Computed values

rhombohedral Tl₂BaAs₂ (R-3m); PET-OMat-S (machine-learned potential) (remark: without LO-TO splitting); ω_max(Γ): 156 cm^-1
KNa2P (Fm-3m); SevenNet-l3i5+D3(BJ) (machine-learned potential) (remark: without LO-TO splitting); ω_max(Γ): 184 cm^-1
NiSi2P3 (Imm2); PBEsol (remark: without LO-TO splitting); ω_max(Γ): 508 cm^-1
monoclinic molybdenum diphosphide (MoP₂) (C2/m), (001)-plane biaxial strain: +3%; r2SCAN (remark: without LO-TO splitting); ω_max(Γ): 427 cm^-1
chalcopyrite CdSnP2 (I-42d), +3% shear strain between [110] and [001]; PBEsol (remark: without LO-TO splitting); ω_max(Γ): 340 cm^-1
Heusler AlCo₂Nb (Fm-3m), +1.6% biaxial (001) strain at constant perpendicular cell length; MACE-MPA-0 (machine-learned potential) (remark: without LO-TO splitting); ω_max(Γ): 311 cm^-1
trigonal RhCdTlCl₆ (P312), +1% biaxial (10-10) strain at constant perpendicular cell length; PET-OMAD-S (machine-learned potential) (remark: without LO-TO splitting); ω_max(Γ): 311 cm^-1
Pb4SSe2Te (P-4m2); PBEsol (remark: without LO-TO splitting); ω_max(Γ): 191 cm^-1
Bi2Te3-type indium(III) telluride; r²SCAN+D3(BJ) (remark: without LO-TO splitting); ω_max(Γ): 156 cm^-1
hexagonal LiAgNaSb (P6₃mc), (0001)-plane biaxial strain: +1%; PET-OMat-S (machine-learned potential) (remark: without LO-TO splitting); ω_max(Γ): 299 cm^-1
hexagonal niobium monoselenide (NbSe) (P6₃/mmc), keeping the NbS lattice; HSE06 (remark: without LO-TO splitting); ω_max(Γ): 310 cm^-1
TiSe2Br2 (C2/m); HSE06+D3 (remark: without LO-TO splitting); ω_max(Γ): 361 cm^-1
tetragonal InPt₂Mg (I4/mmm), (001)-plane biaxial strain: +1.5%; PBEsol (remark: without LO-TO splitting); ω_max(Γ): 279 cm^-1
trigonal B₃GaP₄ (P3m1); SevenNet-0 (machine-learned potential) (remark: without LO-TO splitting); ω_max(Γ): 671 cm^-1
rhombohedral SnNi₅ (R32); r2SCAN (remark: without LO-TO splitting); ω_max(Γ): 280 cm^-1
tetragonal Cd₅S₂Se₂Te (I-4m2); r2SCAN (remark: without LO-TO splitting); ω_max(Γ): 265 cm^-1
rhombohedral Ga₃InAs₂Sb₂ (R3m), (11-20)-plane biaxial strain: -1.5%; PBEsol (remark: without LO-TO splitting); ω_max(Γ): 258 cm^-1
Rh3Ag2Sb (P-3m1); r2SCAN (remark: without LO-TO splitting); ω_max(Γ): 210 cm^-1
IrPdCuGa (F-43m); HSEsol+SOC (remark: without LO-TO splitting); ω_max(Γ): 223 cm^-1
orthorhombic Au₅Ti (Cmmm), at a pressure of 20 GPa; r2SCAN (remark: without LO-TO splitting); ω_max(Γ): 251 cm^-1
AgYS2 (I41/amd); PET-OMat-S (machine-learned potential) (remark: without LO-TO splitting); ω_max(Γ): 291 cm^-1
tetragonal Au₂IrCd₃ (P4/mmm); PBEsol (remark: doubtful: it relaxed to a cell whose proportions differ from the given one's by over 8%; without LO-TO splitting); ω_max(Γ): 178 cm^-1
hexagonal SnCuLa₃Se₇ (P6₃); PBEsol (remark: without LO-TO splitting); ω_max(Γ): 256 cm^-1
Sr3BeN2O (P4/mmm); MACE-MPA-0 (machine-learned potential) (remark: without LO-TO splitting); ω_max(Γ): 1218 cm^-1